Simulation summary

With LAK + Boltzmann transport with a constant mean free path, we obtain for C2 Co1 Lu1 (Amm2) (relaxed using the r2SCAN functional, a the shortest axis and c the longest) (remark: the same calculation in r2SCAN missed its lab check; a component's sign depends on the scattering that is assumed; so anisotropic that a polycrystal's value can lie far from the mean) an ordinary Hall coefficient for B ∥ a and ω_cτ ≪ 1 at 295 K (R_H < 0 for electrons) of 9.12 ×10⁻¹⁰ m³/C, a normal Hall coefficient at 295 K (low field along b, negative for n-type conduction) of 1.14 ×10⁻¹⁰ m³/C, a low-field ordinary Hall coefficient R_H at 295 K for B ∥ c of -5.95 ×10⁻¹⁰ m³/C and a direction-averaged ordinary low-field Hall coefficient R_H at 295 K (negative for electrons) of 1.44 ×10⁻¹⁰ m³/C.

Calculations on Cu5 Sn2 Te7 (C2) (crystal structure from r²SCAN, cell edges b, c, a in order of increasing length) with HSE06 + Boltzmann transport with a constant relaxation time (remark: the same calculation in r2SCAN missed its lab check on Hall coefficients for a constant mean free path; without dispersion, so weakly bound layers or chains may lie too far apart) yield a direction-averaged ordinary low-field Hall coefficient R_H at 295 K (negative for electrons) of 18.6 ×10⁻¹⁰ m³/C.

With LAK + Boltzmann transport with a constant mean free path, we obtain for full-Heusler LuNi2Sn (crystal structure from r2SCAN) (remark: the same calculation in r2SCAN missed its lab check) an ordinary R_H (295 K, B → 0) of 2.78 ×10⁻¹⁰ m³/C.

Calculations on BaMg2Pb2 (P4/nmm) (r2SCAN structure) with r2SCAN with spin–orbit coupling + Boltzmann transport with a constant mean free path (remark: the same calculation in r2SCAN missed its lab check; the mean Hall coefficient's sign depends on the scattering that is assumed; so anisotropic that a polycrystal's value can lie far from the mean) yield an ordinary Hall coefficient for B ∥ a and ω_cτ ≪ 1 at 295 K (R_H < 0 for electrons) of 0.133 ×10⁻¹⁰ m³/C, a low-field ordinary Hall coefficient R_H at 295 K for B ∥ c of 2.10 ×10⁻¹⁰ m³/C and a direction-averaged ordinary low-field Hall coefficient R_H at 295 K (negative for electrons) of 0.789 ×10⁻¹⁰ m³/C.

With PBEsol + Boltzmann transport with a constant relaxation time, we obtain for V (Im-3m) (r2SCAN structure) (remark: the same calculation in r2SCAN missed its lab check on Hall coefficients for a constant mean free path) an ordinary R_H (295 K, B → 0) of 0.709 ×10⁻¹⁰ m³/C.

Calculations on Cd1 Pd5 Se1 (P4/mmm) (crystal structure from r2SCAN) with LAK + Boltzmann transport with a constant mean free path (remark: the same calculation in r2SCAN missed its lab check; a component's sign depends on the scattering that is assumed) yield an ordinary Hall coefficient for B ∥ a and ω_cτ ≪ 1 at 295 K (R_H < 0 for electrons) of 4.55 ×10⁻¹⁰ m³/C, a low-field ordinary Hall coefficient R_H at 295 K for B ∥ c of -3.48 ×10⁻¹⁰ m³/C and a direction-averaged ordinary low-field Hall coefficient R_H at 295 K (negative for electrons) of 1.88 ×10⁻¹⁰ m³/C.

Calculations on ScPtSi (Pnma) (r2SCAN structure, axes b < a < c) with PBEsol + Boltzmann transport with a constant relaxation time (remark: the same calculation in r2SCAN missed its lab check on Hall coefficients for a constant mean free path; so anisotropic that a polycrystal's value can lie far from the mean) yield an ordinary Hall coefficient for B ∥ a and ω_cτ ≪ 1 at 295 K (R_H < 0 for electrons) of 5.44 ×10⁻¹⁰ m³/C, a normal Hall coefficient at 295 K (low field along b, negative for n-type conduction) of 0.847 ×10⁻¹⁰ m³/C, a low-field ordinary Hall coefficient R_H at 295 K for B ∥ c of 2.36 ×10⁻¹⁰ m³/C and a direction-averaged ordinary low-field Hall coefficient R_H at 295 K (negative for electrons) of 2.88 ×10⁻¹⁰ m³/C.

With LAK + Boltzmann transport with a constant relaxation time, we obtain for Mo6 Na1 Se8 (R-3) (crystal structure from r2SCAN) (remark: the same calculation in r2SCAN missed its lab check on Hall coefficients for a constant mean free path) an ordinary Hall coefficient for B ∥ a and ω_cτ ≪ 1 at 295 K (R_H < 0 for electrons) of 16.8 ×10⁻¹⁰ m³/C, a low-field ordinary Hall coefficient R_H at 295 K for B ∥ c of 13.9 ×10⁻¹⁰ m³/C and a direction-averaged ordinary low-field Hall coefficient R_H at 295 K (negative for electrons) of 15.8 ×10⁻¹⁰ m³/C.